{"formula": "Pb2CdS3", "sg": "Imm2", "xc": "PBEsol", "electron effective mass [mₑ]": 0.21}
{"formula": "InSbSe", "sg": "Cm", "xc": "mTASK", "electron effective mass [mₑ]": 0.30}
{"formula": "Cs4HF2Br", "sg": "Pmmm", "xc": "HSEsol", "electron effective mass [mₑ]": 0.64}
{"formula": "Ba2CaPbTi4O12", "sg": "Fmm2", "xc": "HISS", "electron effective mass [mₑ]": 0.76}
{"formula": "RaSnF6", "sg": "R-3", "xc": "TASK", "electron effective mass [mₑ]": 0.79}
{"formula": "SrY2O4", "sg": "Cmcm", "xc": "mBJ", "electron effective mass [mₑ]": 0.84}
{"formula": "Cs2Ca2H2Cl3F", "sg": "Fmmm", "xc": "r2SCAN", "electron effective mass [mₑ]": 0.64}
{"formula": "Ca4GeTeSe4", "sg": "I4/m", "xc": "PBEsol", "electron effective mass [mₑ]": 0.14}
{"formula": "Mg6STe3Se2", "sg": "C2/m", "xc": "N12", "remark": "doubtful", "electron effective mass [mₑ]": 0.26}
{"formula": "InAl4As3Sb2", "sg": "Cm", "xc": "SCAN", "electron effective mass [mₑ]": 0.10}
{"formula": "SnPtO4", "sg": "C2/m", "xc": "HSE06+D3", "electron effective mass [mₑ]": 0.95}
{"formula": "BaO3", "sg": "Aea2", "xc": "PBEsol", "remark": "doubtful: two programs disagree under PBEsol", "electron effective mass [mₑ]": 1.29}
{"formula": "Sn3SiS6", "sg": "R3", "xc": "HSE06", "electron effective mass [mₑ]": 0.74}
{"formula": "BaHSeBr", "sg": "Cmc21", "xc": "r2SCAN", "remark": "doubtful", "electron effective mass [mₑ]": 0.77}
{"formula": "Cs4Ca4AsPSb2", "sg": "I4mm", "xc": "r2SCAN", "electron effective mass [mₑ]": 0.52}
{"formula": "CdHgZn2S3Se", "sg": "Cm", "xc": "r2SCAN", "electron effective mass [mₑ]": 0.13}